DFT results

AuWTa2 in Ama2 by EAM (force field) → Voigt–Reuss–Hill shear modulus 71.94 GPa, polycrystalline Young's modulus (Hill) 194.8 GPa, frequency of the highest optical mode at Γ in the computed cell 221.8 cm-1, ΔE_mix vs. Pm-3n W3Au and Pm-3n Ta3Au -7.918 meV atom⁻¹, ν_VRH 0.354, polycrystalline longitudinal sound velocity 4.329 km/s
AlCu4PtCo in Pm by EAM (force field) → Voigt–Reuss–Hill shear modulus 35.67 GPa, polycrystalline Young's modulus (Hill) 97.56 GPa, frequency of the highest optical mode at Γ in the computed cell 378.0 cm-1, ΔE_mix vs. R3m Pt2Cu4Al and R3m Co2Cu4Al -40.24 meV atom⁻¹, ν_VRH 0.368, polycrystalline longitudinal sound velocity 4.125 km/s
Bi2ZnZr6 in P-62m by PET-OMAD-S (machine-learned potential) → Voigt–Reuss–Hill shear modulus 44.86 GPa, polycrystalline Young's modulus (Hill) 116.7 GPa, elastic stiffness coefficient c11 160.5 GPa, elastic stiffness coefficient c12 71.59 GPa, elastic stiffness coefficient c13 76.41 GPa, elastic stiffness coefficient c33 117.7 GPa
IrTiGe in P-6m2 by PET-MAD-S 1.6 (machine-learned potential) → Voigt–Reuss–Hill shear modulus 53.45 GPa, polycrystalline Young's modulus (Hill) 144.2 GPa, elastic stiffness coefficient c11 296.5 GPa, elastic stiffness coefficient c12 216.3 GPa, elastic stiffness coefficient c13 50.95 GPa, elastic stiffness coefficient c33 255.8 GPa
CoScCs2Br6 in P-3m1 by MACE-MPA-0+D3(BJ) (machine-learned potential) → Voigt–Reuss–Hill shear modulus 7.27 GPa, polycrystalline Young's modulus (Hill) 18.58 GPa, elastic stiffness coefficient c11 24.86 GPa, elastic stiffness coefficient c12 9.29 GPa, elastic stiffness coefficient c13 6.72 GPa, elastic stiffness coefficient c33 30.25 GPa
PbIn3Pd2 in Fmm2 by MACE-MPA-0 (machine-learned potential) → Voigt–Reuss–Hill shear modulus 21.63 GPa, polycrystalline Young's modulus (Hill) 58.43 GPa, frequency of the highest optical mode at Γ in the computed cell 163.4 cm-1, ΔE_mix vs. I4/mcm PdIn2 and I4/mcm PdPb2 10.47 meV atom⁻¹, ν_VRH 0.351, polycrystalline longitudinal sound velocity 3.117 km/s
BiCdO3 in R3 by PBEsol → Voigt–Reuss–Hill shear modulus 35.29 GPa, polycrystalline Young's modulus (Hill) 95.80 GPa, elastic stiffness coefficient c11 199.7 GPa, elastic stiffness coefficient c12 121.5 GPa, elastic stiffness coefficient c13 76.02 GPa, elastic stiffness coefficient c33 120.3 GPa
Rb4CsI5 in R-3m by PET-OMat-S (machine-learned potential) → Voigt–Reuss–Hill shear modulus 4.42 GPa, polycrystalline Young's modulus (Hill) 11.38 GPa, elastic stiffness coefficient c11 14.48 GPa, elastic stiffness coefficient c12 5.13 GPa, elastic stiffness coefficient c13 7.05 GPa, elastic stiffness coefficient c33 12.44 GPa